Relaxed structures from a DFT study of TiCpCl3 adsorbed on Al-terminated Al3Ti(110) precovered with 17.1 H per nm²

They can include metastable forms and reference structures, such as a clean host or a free molecule. Learned potentials proposed many of the starting structures, and made any amorphous part.

A slab (Al66C5Cl3H29Ti19, net moment 1.1 μB), relaxed in rev-vdW-DF2 with the first 48 atoms held:
122
Lattice="10.842 0 0 -2.7105 12.9145 0 0 0 27.5" pbc="T T F"
Al 1.355 2.152 6
Al 4.066 2.152 6
Al 6.776 2.152 6
Al 9.487 2.152 6
Al -1.355 6.457 6
Al 1.355 6.457 6
Al 4.066 6.457 6
Al 6.776 6.457 6
Al -1.355 10.762 6
Al 1.355 10.762 6
Al 4.066 10.762 6
Al 6.776 10.762 6
Al 0 0 7.355
Ti 2.711 0 7.355
Al 5.421 0 7.355
Ti 8.132 0 7.355
Ti 0 4.305 7.355
Al 2.71 4.305 7.355
Ti 5.421 4.305 7.355
Al 8.132 4.305 7.355
Al 0 8.61 7.355
Ti 2.711 8.61 7.355
Al 5.421 8.61 7.355
Ti 8.131 8.61 7.355
Al 1.355 2.152 8.71
Al 4.066 2.152 8.71
Al 6.776 2.152 8.71
Al 9.487 2.152 8.71
Al -1.355 6.457 8.71
Al 1.355 6.457 8.71
Al 4.066 6.457 8.71
Al 6.776 6.457 8.71
Al -1.355 10.762 8.71
Al 1.355 10.762 8.71
Al 4.066 10.762 8.71
Al 6.776 10.762 8.71
Ti 0 0 10.066
Al 2.711 0 10.066
Ti 5.421 0 10.066
Al 8.132 0 10.066
Al 0 4.305 10.066
Ti 2.71 4.305 10.066
Al 5.421 4.305 10.066
Ti 8.132 4.305 10.066
Ti 0 8.61 10.066
Al 2.711 8.61 10.066
Ti 5.421 8.61 10.066
Al 8.131 8.61 10.066
Al 4.079 2.134 11.441
Al 9.498 2.102 11.444
Al 1.365 2.171 11.419
Al 6.758 6.446 11.433
Al 9.466 6.439 11.435
Al 1.33 6.471 11.409
Al 6.739 10.736 11.397
Al -1.372 10.767 11.39
Al 1.333 10.787 11.357
Al 4.049 10.775 11.382
Al 6.778 2.157 11.466
Al 4.025 6.434 11.477
Al -0.01 8.583 12.636
Al 2.672 4.384 12.699
Al 8.071 4.358 12.703
Al 8.042 12.787 12.714
Al 2.692 12.883 12.735
Ti 2.637 0.029 12.762
Al 5.417 8.392 12.8
Ti 8.147 8.621 12.822
Ti 2.66 8.675 12.804
Ti 5.387 12.847 12.831
Ti -0.006 4.273 12.851
Ti 5.384 4.316 12.972
H 9.344 3.701 13.839
H 3.881 3.691 13.949
H -1.257 9.091 13.92
H 1.219 9.18 13.881
H 6.7 9.247 13.871
H 4.079 9.264 13.889
H 1.24 0.389 13.95
Al 1.193 2.2 14.149
Al 1.351 6.443 14.086
Al -1.297 6.531 14.109
Al 1.223 11.001 14.085
Al 9.272 1.834 14.234
Al 6.608 2.07 14.18
Al 6.855 6.426 14.245
Al -1.409 10.875 14.154
Al 3.951 11 14.195
Al 3.848 1.844 14.263
Al 3.99 6.661 14.343
Al 6.772 10.972 14.327
H -0.08 5.2 14.373
H 8.185 7.792 14.424
H 2.54 7.887 14.423
H 3.185 0.045 14.504
H 0.567 3.745 14.489
H 6.013 3.656 14.538
H 5.269 5.357 14.542
H 8.252 0.343 14.586
H 8.41 5.645 14.961
H 2.565 5.802 15.131
H 0.05 7.204 15.076
H 7.98 2.522 15.249
H -0.189 1.64 15.263
H 5.192 1.586 15.319
H 2.502 2.405 15.327
H -0.047 10.52 15.283
H 4.136 7.304 15.923
Cl 3.562 10.528 16.423
Cl 6.765 6.847 16.532
Cl 6.739 10.204 16.598
Ti 4.962 8.485 17.084
H 3.086 6.223 18.066
H 2.213 8.759 18.315
C 3.65 7.056 18.48
C 3.192 8.39 18.61
H 5.622 6.125 18.948
C 4.985 7.004 18.948
C 4.255 9.169 19.155
C 5.37 8.308 19.356
H 4.227 10.237 19.354
H 6.344 8.597 19.743

A slab (Al66C5Cl3H29Ti19, net moment 1.1 μB), relaxed in rev-vdW-DF2 with the first 48 atoms held:
122
Lattice="10.842 0 0 -2.7105 12.9145 0 0 0 27.5" pbc="T T F"
Al 1.355 2.152 6
Al 4.066 2.152 6
Al 6.776 2.152 6
Al 9.487 2.152 6
Al -1.355 6.457 6
Al 1.355 6.457 6
Al 4.066 6.457 6
Al 6.776 6.457 6
Al -1.355 10.762 6
Al 1.355 10.762 6
Al 4.066 10.762 6
Al 6.776 10.762 6
Al 0 0 7.355
Ti 2.711 0 7.355
Al 5.421 0 7.355
Ti 8.132 0 7.355
Ti 0 4.305 7.355
Al 2.71 4.305 7.355
Ti 5.421 4.305 7.355
Al 8.132 4.305 7.355
Al 0 8.61 7.355
Ti 2.711 8.61 7.355
Al 5.421 8.61 7.355
Ti 8.131 8.61 7.355
Al 1.355 2.152 8.71
Al 4.066 2.152 8.71
Al 6.776 2.152 8.71
Al 9.487 2.152 8.71
Al -1.355 6.457 8.71
Al 1.355 6.457 8.71
Al 4.066 6.457 8.71
Al 6.776 6.457 8.71
Al -1.355 10.762 8.71
Al 1.355 10.762 8.71
Al 4.066 10.762 8.71
Al 6.776 10.762 8.71
Ti 0 0 10.066
Al 2.711 0 10.066
Ti 5.421 0 10.066
Al 8.132 0 10.066
Al 0 4.305 10.066
Ti 2.71 4.305 10.066
Al 5.421 4.305 10.066
Ti 8.132 4.305 10.066
Ti 0 8.61 10.066
Al 2.711 8.61 10.066
Ti 5.421 8.61 10.066
Al 8.131 8.61 10.066
Al 1.35 2.137 11.415
Al 4.082 2.115 11.447
Al 9.497 2.123 11.405
Al 6.763 6.441 11.433
Al 4.056 6.471 11.424
Al 9.471 6.456 11.404
Al -1.379 10.768 11.366
Al 1.336 10.781 11.355
Al 4.056 10.78 11.382
Al 6.753 10.774 11.395
Al 6.776 2.137 11.48
Al 1.313 6.513 11.534
Al 8.123 4.381 12.71
Al -0.08 8.696 12.673
Al 2.688 12.865 12.708
Ti 2.649 0.003 12.781
Ti 0.013 4.313 12.786
Al 2.731 4.531 12.793
Al 5.392 8.448 12.753
Ti 2.662 8.686 12.795
Ti 8.063 8.668 12.778
Al 8.067 12.877 12.75
Ti 5.463 4.269 12.888
Ti 5.403 12.869 12.851
H 3.988 3.645 13.877
H 9.459 3.743 13.869
H 1.232 9.138 13.916
H 4.084 9.23 13.907
H 6.631 9.209 13.868
H 1.337 3.808 13.991
Al -1.343 6.601 14.008
H -1.401 12.408 14.003
Al -1.385 10.58 14.131
Al 1.255 10.947 14.088
Al 9.414 1.93 14.204
Al 1.286 2.043 14.162
Al 6.743 1.99 14.205
Al 6.856 6.457 14.199
Al 4.071 6.697 14.232
Al 3.967 10.987 14.185
Al 3.936 1.815 14.259
Al 6.757 10.935 14.302
H 6.164 3.605 14.442
H -0.13 5.177 14.393
H 5.363 5.364 14.442
H 2.874 5.473 14.408
H 2.517 7.726 14.369
H 8.233 7.9 14.405
H 3.17 0.148 14.528
Al 1.272 6.371 14.514
H 7.851 0.452 14.57
H 8.366 5.662 14.831
H -0.161 7.387 14.903
H 8.15 2.569 15.242
H 5.312 1.558 15.299
H -0.021 1.767 15.325
H 2.629 2.455 15.3
H -0.017 10.505 15.295
H 4.114 7.163 15.878
H 1.478 6.151 16.091
Cl 3.54 10.484 16.409
Cl 6.776 6.828 16.487
Cl 6.702 10.159 16.578
Ti 4.928 8.408 17.029
H 2.891 6.274 17.985
C 3.536 7.036 18.416
H 2.231 8.843 18.361
C 3.188 8.394 18.61
H 5.449 5.944 18.77
C 4.881 6.869 18.826
C 4.325 9.073 19.137
C 5.38 8.125 19.267
H 4.386 10.133 19.37
H 6.386 8.326 19.625

A slab (Al66C5Cl3H29Ti19, net moment 0.7 μB), relaxed in rev-vdW-DF2 with the first 48 atoms held:
122
Lattice="10.842 0 0 -2.7105 12.9145 0 0 0 27.5" pbc="T T F"
Al 1.355 2.152 6
Al 4.066 2.152 6
Al 6.776 2.152 6
Al 9.487 2.152 6
Al -1.355 6.457 6
Al 1.355 6.457 6
Al 4.066 6.457 6
Al 6.776 6.457 6
Al -1.355 10.762 6
Al 1.355 10.762 6
Al 4.066 10.762 6
Al 6.776 10.762 6
Al 0 0 7.355
Ti 2.711 0 7.355
Al 5.421 0 7.355
Ti 8.132 0 7.355
Ti 0 4.305 7.355
Al 2.71 4.305 7.355
Ti 5.421 4.305 7.355
Al 8.132 4.305 7.355
Al 0 8.61 7.355
Ti 2.711 8.61 7.355
Al 5.421 8.61 7.355
Ti 8.131 8.61 7.355
Al 1.355 2.152 8.71
Al 4.066 2.152 8.71
Al 6.776 2.152 8.71
Al 9.487 2.152 8.71
Al -1.355 6.457 8.71
Al 1.355 6.457 8.71
Al 4.066 6.457 8.71
Al 6.776 6.457 8.71
Al -1.355 10.762 8.71
Al 1.355 10.762 8.71
Al 4.066 10.762 8.71
Al 6.776 10.762 8.71
Ti 0 0 10.066
Al 2.711 0 10.066
Ti 5.421 0 10.066
Al 8.132 0 10.066
Al 0 4.305 10.066
Ti 2.71 4.305 10.066
Al 5.421 4.305 10.066
Ti 8.132 4.305 10.066
Ti 0 8.61 10.066
Al 2.711 8.61 10.066
Ti 5.421 8.61 10.066
Al 8.131 8.61 10.066
Al 4.019 2.172 11.422
Al 6.765 6.438 11.41
Al 4.061 6.479 11.404
Al 9.48 6.47 11.427
Al 4.05 10.749 11.426
Al 1.308 2.136 11.475
Al 6.722 2.14 11.466
Al 9.422 2.184 11.457
Al 1.346 6.438 11.457
Al -1.371 10.73 11.455
Al 1.335 10.755 11.461
Al 6.762 10.777 11.458
Al 5.323 0.032 12.695
Al 2.686 4.218 12.68
Al 8.105 4.27 12.68
Al -0.037 8.591 12.703
Al 5.339 8.647 12.674
Al 10.754 0.138 12.769
Ti 5.411 4.324 12.759
Ti 2.66 8.585 12.771
Ti 8.04 8.571 12.807
Ti -0.007 4.305 12.879
Ti -0.07 12.894 12.925
Ti 5.354 12.904 12.854
H 3.948 4.897 13.82
H 3.854 12.262 13.844
H 6.628 8.004 13.915
H -1.539 12.219 13.895
H 9.359 4.836 13.953
Al 4.11 2.06 14.1
Al 6.727 2.445 14.213
Al 6.587 6.194 14.214
Al 1.187 6.504 14.181
Al 3.869 6.714 14.221
Al 9.28 6.702 14.24
Al 1.146 10.65 14.181
Al 6.566 10.741 14.154
H 7.808 0.975 14.341
Al 9.458 2.071 14.266
Al -1.626 10.387 14.273
Al 3.799 10.38 14.274
H 2.311 1.005 14.444
Al 1.36 2.538 14.421
H 5.738 4.012 14.524
H 0.662 4.813 14.5
H 0.587 12.264 14.514
H 5.865 12.271 14.461
H 2.954 8.638 14.575
H 8.54 8.656 14.576
H 3.11 2.977 15.06
H 8.114 2.966 15.123
H 5.482 1.68 15.214
H 2.552 6.114 15.292
H 7.917 6.079 15.341
H 5.21 6.827 15.324
H -0.23 6.937 15.323
H -0.266 10.202 15.329
H 5.211 10.201 15.293
H 2.505 11.015 15.327
H 7.908 11.052 15.298
Cl 9.566 0.899 16.528
H -0.601 12.505 16.605
Cl 1.278 2.956 16.834
C -0.887 12.596 17.653
H 8.163 11.262 17.806
Ti 0.278 1.329 18.235
C -1.983 11.947 18.284
H 3.304 1.171 18.436
C 2.452 0.521 18.616
C -2.033 12.389 19.631
C 1.745 0.389 19.836
Cl 10.009 2.484 19.794
H 8.056 12.116 20.366
H 1.944 0.937 20.754

A slab (Al66C5Cl3H29Ti19, net moment 1.1 μB), relaxed in rev-vdW-DF2 with the first 48 atoms held:
122
Lattice="10.842 0 0 -2.7105 12.9145 0 0 0 27.5" pbc="T T F"
Al 1.355 2.152 6
Al 4.066 2.152 6
Al 6.776 2.152 6
Al 9.487 2.152 6
Al -1.355 6.457 6
Al 1.355 6.457 6
Al 4.066 6.457 6
Al 6.776 6.457 6
Al -1.355 10.762 6
Al 1.355 10.762 6
Al 4.066 10.762 6
Al 6.776 10.762 6
Al 0 0 7.355
Ti 2.711 0 7.355
Al 5.421 0 7.355
Ti 8.132 0 7.355
Ti 0 4.305 7.355
Al 2.71 4.305 7.355
Ti 5.421 4.305 7.355
Al 8.132 4.305 7.355
Al 0 8.61 7.355
Ti 2.711 8.61 7.355
Al 5.421 8.61 7.355
Ti 8.131 8.61 7.355
Al 1.355 2.152 8.71
Al 4.066 2.152 8.71
Al 6.776 2.152 8.71
Al 9.487 2.152 8.71
Al -1.355 6.457 8.71
Al 1.355 6.457 8.71
Al 4.066 6.457 8.71
Al 6.776 6.457 8.71
Al -1.355 10.762 8.71
Al 1.355 10.762 8.71
Al 4.066 10.762 8.71
Al 6.776 10.762 8.71
Ti 0 0 10.066
Al 2.711 0 10.066
Ti 5.421 0 10.066
Al 8.132 0 10.066
Al 0 4.305 10.066
Ti 2.71 4.305 10.066
Al 5.421 4.305 10.066
Ti 8.132 4.305 10.066
Ti 0 8.61 10.066
Al 2.711 8.61 10.066
Ti 5.421 8.61 10.066
Al 8.131 8.61 10.066
Al 1.35 2.138 11.414
Al 4.082 2.114 11.449
Al 9.498 2.121 11.409
Al 6.762 6.441 11.433
Al 4.055 6.471 11.423
Al 9.47 6.455 11.405
Al -1.379 10.767 11.366
Al 1.335 10.782 11.355
Al 4.055 10.781 11.382
Al 6.752 10.773 11.395
Al 6.776 2.139 11.477
Al 1.312 6.514 11.534
Al 8.121 4.378 12.712
Al 5.392 8.449 12.75
Al -0.081 8.695 12.673
Al 2.689 12.867 12.714
Al 8.068 12.877 12.747
Ti 2.647 0.002 12.782
Ti 0.011 4.314 12.787
Al 2.727 4.531 12.793
Ti 2.662 8.686 12.793
Ti 8.062 8.667 12.778
Ti 5.404 12.868 12.85
Ti 5.459 4.271 12.887
H 3.979 3.644 13.871
H 9.458 3.729 13.866
H 1.233 9.138 13.916
H 4.085 9.228 13.905
H 6.63 9.206 13.87
H 1.33 3.807 13.994
Al -1.343 6.599 14.008
H -1.404 12.403 14.002
Al -1.387 10.578 14.133
Al 1.253 10.946 14.087
Al 9.391 1.914 14.212
Al 1.27 2.044 14.159
Al 6.727 2 14.2
Al 6.856 6.456 14.198
Al 4.069 6.694 14.223
Al 3.965 10.985 14.184
Al 3.922 1.814 14.263
Al 6.755 10.932 14.302
H 6.14 3.611 14.447
H -0.132 5.176 14.396
H 5.36 5.364 14.439
H 2.872 5.472 14.41
H 2.517 7.725 14.367
H 8.233 7.899 14.406
H 3.165 0.146 14.531
Al 1.272 6.371 14.519
H 7.923 0.465 14.569
H 8.365 5.661 14.831
H -0.162 7.387 14.904
H 8.125 2.577 15.239
H 5.298 1.564 15.302
H -0.041 1.763 15.325
H 2.613 2.453 15.301
H -0.018 10.503 15.295
H 4.124 7.16 15.868
H 1.482 6.16 16.097
Cl 3.524 10.469 16.403
Cl 6.773 6.824 16.487
Cl 6.689 10.16 16.582
Ti 4.921 8.402 17.028
H 3.172 6.039 17.967
H 2.14 8.505 18.174
C 3.676 6.9 18.398
C 3.131 8.204 18.503
H 5.69 6.101 18.929
C 4.998 6.937 18.905
C 4.125 9.05 19.078
C 5.287 8.264 19.315
H 4.025 10.114 19.274
H 6.231 8.617 19.724

A slab (Al66C5Cl3H29Ti19, net moment 0.6 μB), relaxed in rev-vdW-DF2 with the first 48 atoms held:
122
Lattice="10.842 0 0 -2.7105 12.9145 0 0 0 27.5" pbc="T T F"
Al 1.355 2.152 6
Al 4.066 2.152 6
Al 6.776 2.152 6
Al 9.487 2.152 6
Al -1.355 6.457 6
Al 1.355 6.457 6
Al 4.066 6.457 6
Al 6.776 6.457 6
Al -1.355 10.762 6
Al 1.355 10.762 6
Al 4.066 10.762 6
Al 6.776 10.762 6
Al 0 0 7.355
Ti 2.711 0 7.355
Al 5.421 0 7.355
Ti 8.132 0 7.355
Ti 0 4.305 7.355
Al 2.71 4.305 7.355
Ti 5.421 4.305 7.355
Al 8.132 4.305 7.355
Al 0 8.61 7.355
Ti 2.711 8.61 7.355
Al 5.421 8.61 7.355
Ti 8.131 8.61 7.355
Al 1.355 2.152 8.71
Al 4.066 2.152 8.71
Al 6.776 2.152 8.71
Al 9.487 2.152 8.71
Al -1.355 6.457 8.71
Al 1.355 6.457 8.71
Al 4.066 6.457 8.71
Al 6.776 6.457 8.71
Al -1.355 10.762 8.71
Al 1.355 10.762 8.71
Al 4.066 10.762 8.71
Al 6.776 10.762 8.71
Ti 0 0 10.066
Al 2.711 0 10.066
Ti 5.421 0 10.066
Al 8.132 0 10.066
Al 0 4.305 10.066
Ti 2.71 4.305 10.066
Al 5.421 4.305 10.066
Ti 8.132 4.305 10.066
Ti 0 8.61 10.066
Al 2.711 8.61 10.066
Ti 5.421 8.61 10.066
Al 8.131 8.61 10.066
Al 4.027 2.172 11.442
Al 9.426 2.187 11.406
Al 6.766 6.441 11.408
Al 4.061 6.472 11.407
Al 9.478 6.467 11.423
Al 4.057 10.753 11.427
Al 1.319 2.137 11.457
Al 6.726 2.152 11.464
Al 1.347 6.436 11.454
Al -1.368 10.725 11.462
Al 1.341 10.75 11.455
Al 6.772 10.781 11.468
Al 5.35 0.062 12.702
Al 2.686 4.191 12.697
Al 8.107 4.268 12.681
Al -0.032 8.581 12.697
Al 5.347 8.647 12.672
Al 10.782 0.162 12.788
Ti 5.403 4.321 12.782
Ti 2.669 8.584 12.771
Ti 8.05 8.571 12.812
Ti 8.088 0.004 12.872
Ti -0.004 4.32 12.87
Ti -0.047 12.89 12.885
H 3.945 4.892 13.85
H 6.633 8.045 13.933
H -1.495 12.227 13.899
H 3.877 12.265 13.852
H 9.398 4.861 13.976
Al 9.447 2.197 14.087
Al 4.091 2.06 14.171
Al 6.75 2.434 14.23
Al 6.621 6.225 14.209
Al 1.212 6.513 14.19
Al 3.897 6.71 14.223
Al 9.308 6.704 14.24
Al 1.167 10.608 14.187
Al 6.578 10.758 14.163
Al 1.344 2.324 14.297
Al -1.611 10.403 14.282
Al 3.815 10.383 14.271
H 2.525 0.914 14.418
H 7.846 0.968 14.36
H 0.641 12.226 14.43
H 5.675 3.921 14.538
H 0.755 4.804 14.478
H 5.915 12.311 14.496
H 2.949 8.653 14.572
H 8.552 8.684 14.58
H 2.959 2.913 15.128
H 5.527 1.65 15.189
H 8.191 2.874 15.212
H 2.583 6.134 15.31
H 7.946 6.091 15.347
H 5.24 6.847 15.325
H -0.196 6.937 15.33
H -0.227 10.193 15.304
H 5.228 10.204 15.286
H 2.527 11.011 15.315
H 7.91 11.08 15.272
Cl 0.684 1.799 16.594
Cl 3.911 0.499 17.216
Cl -1.682 11.397 17.965
Ti 1.891 0.54 18.249
H 0.964 3.353 19.121
H 3.567 2.777 19.477
C 1.36 2.455 19.586
C 2.727 2.156 19.778
C 0.593 1.348 20.041
H 10.353 1.257 19.991
C 2.818 0.858 20.352
C 1.495 0.364 20.527
H 3.737 0.327 20.586
H -1.486 12.303 20.918

A slab (Al66C5Cl3H29Ti19, net moment 0.2 μB), relaxed in rev-vdW-DF2 with the first 48 atoms held:
122
Lattice="10.842 0 0 -2.7105 12.9145 0 0 0 27.5" pbc="T T F"
Al 1.355 2.152 6
Al 4.066 2.152 6
Al 6.776 2.152 6
Al 9.487 2.152 6
Al -1.355 6.457 6
Al 1.355 6.457 6
Al 4.066 6.457 6
Al 6.776 6.457 6
Al -1.355 10.762 6
Al 1.355 10.762 6
Al 4.066 10.762 6
Al 6.776 10.762 6
Al 0 0 7.355
Ti 2.711 0 7.355
Al 5.421 0 7.355
Ti 8.132 0 7.355
Ti 0 4.305 7.355
Al 2.71 4.305 7.355
Ti 5.421 4.305 7.355
Al 8.132 4.305 7.355
Al 0 8.61 7.355
Ti 2.711 8.61 7.355
Al 5.421 8.61 7.355
Ti 8.131 8.61 7.355
Al 1.355 2.152 8.71
Al 4.066 2.152 8.71
Al 6.776 2.152 8.71
Al 9.487 2.152 8.71
Al -1.355 6.457 8.71
Al 1.355 6.457 8.71
Al 4.066 6.457 8.71
Al 6.776 6.457 8.71
Al -1.355 10.762 8.71
Al 1.355 10.762 8.71
Al 4.066 10.762 8.71
Al 6.776 10.762 8.71
Ti 0 0 10.066
Al 2.711 0 10.066
Ti 5.421 0 10.066
Al 8.132 0 10.066
Al 0 4.305 10.066
Ti 2.71 4.305 10.066
Al 5.421 4.305 10.066
Ti 8.132 4.305 10.066
Ti 0 8.61 10.066
Al 2.711 8.61 10.066
Ti 5.421 8.61 10.066
Al 8.131 8.61 10.066
Al 1.32 2.142 11.435
Al 4.03 2.176 11.426
Al 9.43 2.187 11.435
Al 1.346 6.446 11.444
Al 6.767 6.437 11.413
Al 4.06 6.468 11.405
Al 9.48 6.468 11.423
Al -1.373 10.726 11.448
Al 4.054 10.752 11.433
Al 6.729 2.153 11.468
Al 1.34 10.752 11.45
Al 6.766 10.777 11.472
Al 5.34 0.082 12.704
Al 2.695 4.181 12.696
Al 8.119 4.251 12.697
Al -0.039 8.597 12.685
Al 5.345 8.641 12.67
Al 10.771 0.13 12.771
Ti 5.406 4.318 12.807
Ti 2.667 8.582 12.765
Ti 8.052 8.572 12.814
Ti 8.077 0.003 12.879
Ti 0.005 4.357 12.851
Ti -0.063 12.893 12.878
H 3.877 12.253 13.832
H 3.948 4.895 13.878
H 6.629 8.067 13.932
H -1.503 12.179 13.864
H 9.436 4.881 13.999
Al 9.485 2.181 14.141
Al 4.058 2.078 14.17
Al 1.341 2.282 14.16
Al 6.643 6.235 14.212
Al 1.25 6.616 14.213
Al 3.927 6.711 14.231
Al 9.326 6.708 14.238
Al 1.165 10.606 14.175
Al 6.583 10.761 14.176
Al 6.74 2.411 14.252
Al -1.615 10.384 14.291
Al 3.823 10.386 14.267
H 2.473 0.851 14.443
H 7.792 0.947 14.377
H 0.9 4.902 14.374
H 0.644 12.229 14.406
H 5.915 12.314 14.502
H 5.738 3.955 14.565
H 2.902 8.712 14.565
H 8.552 8.665 14.585
H 5.445 1.673 15.236
H 2.831 2.815 15.195
H 8.215 2.852 15.228
H 2.519 11.066 15.219
H 7.97 6.096 15.349
H 2.619 6.187 15.337
H 5.28 6.861 15.325
H -0.173 6.959 15.335
H -0.234 10.212 15.321
H 5.247 10.178 15.265
H 7.927 11.065 15.32
Cl 4.404 12.612 17.206
Cl 0.881 12.633 17.377
Cl 2.685 9.571 17.752
Ti 2.69 11.743 18.381
H 4.987 1.335 20.024
H 7.457 0.261 20.101
C 5.226 0.294 20.224
C 3.814 12.642 20.262
C 1.575 12.162 20.427
H 0.494 12.268 20.41
H 4.488 10.52 20.483
C 3.679 11.246 20.466
C 2.292 10.952 20.576
H 1.86 9.962 20.695

A slab (Al66C5Cl3H29Ti19, net moment 0.2 μB), relaxed in rev-vdW-DF2 with the first 48 atoms held:
122
Lattice="10.842 0 0 -2.7105 12.9145 0 0 0 27.5" pbc="T T F"
Al 1.355 2.152 6
Al 4.066 2.152 6
Al 6.776 2.152 6
Al 9.487 2.152 6
Al -1.355 6.457 6
Al 1.355 6.457 6
Al 4.066 6.457 6
Al 6.776 6.457 6
Al -1.355 10.762 6
Al 1.355 10.762 6
Al 4.066 10.762 6
Al 6.776 10.762 6
Al 0 0 7.355
Ti 2.71 0 7.355
Al 5.421 0 7.355
Ti 8.132 0 7.355
Ti 0 4.305 7.355
Al 2.71 4.305 7.355
Ti 5.421 4.305 7.355
Al 8.132 4.305 7.355
Al 0 8.61 7.355
Ti 2.71 8.61 7.355
Al 5.421 8.61 7.355
Ti 8.132 8.61 7.355
Al 1.355 2.152 8.71
Al 4.066 2.152 8.71
Al 6.776 2.152 8.71
Al 9.487 2.152 8.71
Al -1.355 6.457 8.71
Al 1.355 6.457 8.71
Al 4.066 6.457 8.71
Al 6.776 6.457 8.71
Al -1.355 10.762 8.71
Al 1.355 10.762 8.71
Al 4.066 10.762 8.71
Al 6.776 10.762 8.71
Ti 0 0 10.066
Al 2.71 0 10.066
Ti 5.421 0 10.066
Al 8.132 0 10.066
Al 0 4.305 10.066
Ti 2.71 4.305 10.066
Al 5.421 4.305 10.066
Ti 8.132 4.305 10.066
Ti 0 8.61 10.066
Al 2.71 8.61 10.066
Ti 5.421 8.61 10.066
Al 8.132 8.61 10.066
Al 1.32 2.142 11.435
Al 4.031 2.175 11.426
Al 9.431 2.188 11.435
Al 1.346 6.446 11.444
Al 6.768 6.436 11.413
Al 4.06 6.468 11.405
Al 9.48 6.468 11.423
Al -1.373 10.726 11.448
Al 4.054 10.752 11.433
Al 6.729 2.153 11.468
Al 1.341 10.753 11.451
Al 6.766 10.777 11.472
Al 5.341 0.082 12.705
Al 2.696 4.181 12.696
Al 8.12 4.251 12.697
Al -0.039 8.597 12.685
Al 5.345 8.64 12.67
Al 10.771 0.131 12.771
Ti 5.406 4.317 12.807
Ti 2.667 8.581 12.763
Ti 8.052 8.572 12.813
Ti 8.078 0.004 12.879
Ti 0.005 4.357 12.852
Ti -0.063 12.893 12.882
H 3.879 12.247 13.828
H 3.949 4.896 13.879
H 6.629 8.069 13.932
H -1.505 12.179 13.863
H 9.436 4.882 13.999
Al 9.487 2.181 14.141
Al 4.06 2.08 14.169
Al 1.343 2.283 14.16
Al 6.643 6.235 14.211
Al 1.25 6.618 14.213
Al 3.927 6.712 14.231
Al 9.326 6.709 14.238
Al 1.164 10.61 14.174
Al 6.585 10.761 14.175
Al 6.742 2.409 14.252
Al -1.615 10.383 14.29
Al 3.823 10.38 14.27
H 2.47 0.851 14.447
H 7.79 0.944 14.378
H 0.9 4.904 14.375
H 0.638 12.231 14.415
H 5.915 12.314 14.501
H 5.738 3.952 14.564
H 2.899 8.71 14.562
H 8.552 8.663 14.584
H 5.445 1.672 15.239
H 2.834 2.815 15.197
H 8.216 2.851 15.228
H 2.52 11.068 15.216
H 7.97 6.097 15.349
H 2.619 6.188 15.337
H 5.281 6.861 15.325
H -0.173 6.96 15.335
H -0.234 10.207 15.319
H 5.253 10.175 15.26
H 7.928 11.065 15.32
Cl 4.446 12.578 17.205
Cl 0.916 12.457 17.46
Cl 2.842 9.466 17.666
Ti 2.787 11.612 18.384
H 6.886 0.837 20.032
H 4.202 0.721 20.241
C 3.587 12.861 20.23
H 5.138 11.246 20.253
C 4.095 11.537 20.349
C 2.178 12.799 20.34
C 2.997 10.663 20.543
C 1.81 11.438 20.526
H 3.051 9.582 20.63
H 0.795 11.056 20.59

A slab (Al66H24Ti18), relaxed in rev-vdW-DF2 with the first 48 atoms held:
108
Lattice="10.842 0 0 -2.7105 12.9145 0 0 0 27.5" pbc="T T F"
Al 1.355 2.152 6
Al 4.066 2.152 6
Al 6.776 2.152 6
Al 9.487 2.152 6
Al -1.355 6.457 6
Al 1.355 6.457 6
Al 4.066 6.457 6
Al 6.776 6.457 6
Al -1.355 10.762 6
Al 1.355 10.762 6
Al 4.066 10.762 6
Al 6.776 10.762 6
Al 0 0 7.355
Ti 2.711 0 7.355
Al 5.421 0 7.355
Ti 8.132 0 7.355
Ti 0 4.305 7.355
Al 2.71 4.305 7.355
Ti 5.421 4.305 7.355
Al 8.132 4.305 7.355
Al 0 8.61 7.355
Ti 2.711 8.61 7.355
Al 5.421 8.61 7.355
Ti 8.131 8.61 7.355
Al 1.355 2.152 8.71
Al 4.066 2.152 8.71
Al 6.776 2.152 8.71
Al 9.487 2.152 8.71
Al -1.355 6.457 8.71
Al 1.355 6.457 8.71
Al 4.066 6.457 8.71
Al 6.776 6.457 8.71
Al -1.355 10.762 8.71
Al 1.355 10.762 8.71
Al 4.066 10.762 8.71
Al 6.776 10.762 8.71
Ti 0 0 10.066
Al 2.711 0 10.066
Ti 5.421 0 10.066
Al 8.132 0 10.066
Al 0 4.305 10.066
Ti 2.71 4.305 10.066
Al 5.421 4.305 10.066
Ti 8.132 4.305 10.066
Ti 0 8.61 10.066
Al 2.711 8.61 10.066
Ti 5.421 8.61 10.066
Al 8.131 8.61 10.066
Al 4.067 2.127 11.431
Al 9.495 2.117 11.427
Al 1.363 2.166 11.429
Al 6.752 6.443 11.365
Al 1.333 6.473 11.433
Al 6.742 10.742 11.409
Al -1.376 10.778 11.413
Al 1.329 10.787 11.407
Al 4.039 10.77 11.412
Al 6.77 2.145 11.46
Al 4.035 6.443 11.512
Al 9.46 6.428 11.463
Al 8.086 4.327 12.665
Al 2.675 4.363 12.709
Al 5.402 8.457 12.743
Al -0.028 8.564 12.659
Al 8.042 12.829 12.687
Al 2.676 12.899 12.695
Ti 2.638 0.014 12.786
Ti 5.375 12.879 12.799
Ti -0.014 4.274 12.887
Ti 5.404 4.276 12.931
Ti 2.677 8.649 12.853
Ti 8.09 8.598 12.887
H 3.908 3.688 13.942
H 9.344 3.733 13.869
H -1.27 9.142 13.9
H 1.186 9.212 13.856
H 1.234 0.356 13.97
Al 6.861 6.355 14.017
H 4.136 9.175 13.963
H 6.646 9.223 13.986
Al 1.346 6.441 14.132
Al 3.938 10.972 14.146
Al 9.324 1.869 14.215
Al 6.665 2.011 14.19
Al 1.237 2.189 14.17
Al -1.351 6.504 14.2
Al -1.426 10.912 14.25
Al 1.269 11.038 14.22
Al 6.767 10.992 14.192
Al 3.892 1.83 14.257
H -0.124 5.184 14.427
Al 4.025 6.559 14.376
H 3.203 0.025 14.529
H 8.048 0.501 14.512
H 6.003 3.576 14.483
H 0.573 3.725 14.512
H 5.446 5.269 14.481
H 2.575 7.832 14.464
H 8.13 7.819 14.505
H 0.02 7.199 15.116
H 8.034 2.562 15.228
H 2.581 5.763 15.161
H 8.199 5.773 15.153
H 5.253 1.538 15.307
H -0.162 1.619 15.268
H 2.558 2.405 15.336
H -0.058 10.525 15.356
H 4.772 7.141 15.694
